First-principles data

Calculations on Pd₃InSb₂ (#11) with r²SCAN yield a states at the Fermi level of 0.32 per eV per atom.